{"compound": "epitaxial Ag film lattice-matched in plane to bare cubic TaN(100)", "system": "3 monolayers", "method": "r2SCAN+rVV10", "remark": "includes a change of the substrate itself; a soft, vacancy-free slab, unlike the real crystal", "q_Bader per atom (first layer) [e]": -0.18}